{"compound": "wurtzite Al0.67Sc0.33N with Ga on 16.7% of the cation sites", "system": "(0001) film at -1% biaxial strain, one quasi-random Al24Sc16Ga8N48 cell", "method": "r²SCAN+rVV10", "remark": "not checked against measurements", "κ⊥ (static, perpendicular to c, fixed strain)": 9.61, "static dielectric constant along c at fixed strain": 12.32}
{"compound": "isolated system of one neutral lanthanum atom and one neutral gold atom", "system": "lowest electronic state found, head-on collision, by centre-of-mass energy", "method": "scalar-relativistic r²SCAN", "remark": "not checked against measurements", "distance of closest approach r0 at E = 300 eV [Å]": 1.028, "distance of closest approach r0 at E = 1000 eV [Å]": 0.778, "distance of closest approach r0 at E = 3000 eV [Å]": 0.575}
{"compound": "MgGa", "space_group": "I41/a", "system": "r2SCAN structure", "method": "r²SCAN + spin-orbit coupling + Boltzmann transport with a constant mean free path", "remark": "the same calculation in r2SCAN missed its lab check", "apparent carrier concentration from the magnitude of the mean Hall coefficient at 295 K [×10²² cm⁻³]": 3.50, "carrier Hall mobility normalised to a mean free path of 1 nm at 295 K [cm² V⁻¹ s⁻¹]": 1.07}
{"compound": "gaseous InH(OH)2", "system": "name: hydridodihydroxoindium", "method": "binary-encounter-Bethe (BEB) theory on Hartree-Fock orbitals with an ωB97M-V threshold", "remark": "not checked against measurements", "total electron-impact ionization cross section Q_ion(100 eV) [Å²]": 7.77, "total electron-impact ionization cross section Q_ion(200 eV) [Å²]": 6.74, "total electron-impact ionization cross section Q_ion(500 eV) [Å²]": 4.30, "total electron-impact ionization cross section Q_ion(1000 eV) [Å²]": 2.71}
{"compound": "a-Si3N4 with 4.3 F/nm² and 4.3 NH/nm²", "system": "reaction F* + MoCl5 → Cl* + MoFCl4, 1.16 nm² cell", "method": "r²SCAN+rVV10", "remark": "one patch of a glass that a learned potential made; the slab has a lower form", "Bader atomic charge of the Si atom taking part in the reaction, at the transition state [e]": 3.15, "Bader atomic charge of the F atom taking part in the reaction, at the transition state [e]": -0.76, "Bader atomic charge of the Mo atom taking part in the reaction, at the transition state [e]": 2.18, "Bader atomic charge of the Cl atom taking part in the reaction, at the transition state [e]": -0.63}
{"compound": "an interstitial H2 molecule in amorphous In2O3", "method": "DFT-r2SCAN", "remark": "a learned potential made the glass; not checked against measurements", "H2 migration barrier standard deviation (lowest single hop per site, over sites next to voids, defect charge 0) [eV]": 0.36, "standard deviation across sites next to voids of the minimum single-hop activation energy for H2 → M–H + OH (q = 0) [eV]": 0.04}
{"compound": "tetragonal Mo2N", "method": "RPBE", "remark": "not checked against measurements; the lattice has imaginary phonons at 295 K in one or more functionals", "G/A (ballistic) across (001) [×10¹⁵ S/m²]": 0.878, "G/A (ballistic) across (100) [×10¹⁵ S/m²]": 0.952, "G/A (ballistic) across (110) [×10¹⁵ S/m²]": 0.946, "G/A (ballistic) across (101) [×10¹⁵ S/m²]": 0.947, "G/A (ballistic) across (111) [×10¹⁵ S/m²]": 0.949, "ballistic conductance per area, mean over all planes [×10¹⁵ S/m²]": 0.939}
{"compound": "α-cristobalite SiO2(101) slab with single (Q3) silanols at a coverage of 4.9 nm⁻²", "system": "C atom (in C4H10Al; bonded to 3 H and C; 2.7 Å above the adsorbate-free surface's top heavy atom) of the adsorbed product of the step O-H* + AlEt3 → O-AlEt2* + C2H6, coverage 0.61 per nm²", "method": "r²SCAN ΔSCF on r²SCAN+rVV10 geometries", "remark": "its lab check passed, but had no case like this; the product may have lower forms", "C 1s binding energy (referenced to the vacuum level of the adsorbate-free surface, calibrated to one measured line) [eV]": 289.91}
{"compound": "free-standing HfO2 slab (parent phase: polar orthorhombic Pca21, orientation: (101), cation layers: 8)", "system": "polar axis c, 1×2 cell, with 3 × (F⁻ added on the positive face and O replaced by F on the negative face) per 73 Å² cell", "method": "one-shot HSE06 on r²SCAN+rVV10 orbitals and geometries", "remark": "not checked against measurements; includes the effect of the field from its faces' net charge", "excess energy normalised to surface area, averaged over both sides, taking the crystal and free HF and H2O at 0 K as zero [J/m²]": 0.824, "relative energy (references: monoclinic P21/c bulk, free HF and free H2O, 0 K) [meV per cation]": 305.8, "surface charge-pair formation energy E_f with respect to the clean film (per pair, HF in, H2O out, favorable if negative) [eV]": -3.354}
{"compound": "the reaction SiH2CH3* → SiHCH3* + H* on Si-terminated hexagonal MoSi2(10-11)", "method": "harmonic transition-state theory on r²SCAN+rVV10//rev-vdW-DF2", "remark": "the same calculation in rev-vdW-DF2 missed its lab check on barriers", "log10 of the forward rate constant in s⁻¹ at 200 °C": 10.2, "log10 of the forward rate constant in s⁻¹ at 300 °C": 10.7, "log10 of the forward rate constant in s⁻¹ at 400 °C": 11.0, "log10 of the reverse rate constant in s⁻¹ at 300 °C, per site at unit coverages": 5.7}
{"compound": "cubic BAs", "system": "P_B defect, neutral", "method": "PBEsol (partly with r²SCAN force constants) + T-matrix and Boltzmann transport", "remark": "the same calculation in r2SCAN missed its lab check; rough, as its electronic state depends on the k-points; the force constants are rough", "κL at room temperature with 1 × 10¹⁷ defects/cm³ [W/m-K]": 1230, "kL (300 K, defect conc. 1e18 cm⁻³) [W/m-K]": 1030, "phonon thermal conductivity at room temperature and a defect density of 1 × 10¹⁹ cm⁻³ [W/m-K]": 447, "lattice thermal conductivity (LTC) with 1 × 10^20 defects/cm^3 at room temperature [W/m-K]": 103}
{"compound": "Si(CH3)2(OC(CF3)(CHC(CF3)(O))) adsorbed on Ru(0001)", "method": "rev-vdW-DF2", "shortest interfacial Si–Ru bond, adsorbate Si to surface Ru [Å]": 2.40, "shortest interfacial H–Ru bond, adsorbate H to surface Ru [Å]": 2.01, "shortest interfacial O–Ru bond, adsorbate O to surface Ru [Å]": 2.15, "shortest interfacial C–Ru bond, adsorbate C to surface Ru [Å]": 2.11, "maximum C–Si bond distance in the adsorbate [Å]": 1.91, "r(Si–O) within the adsorbate [Å]": 1.82}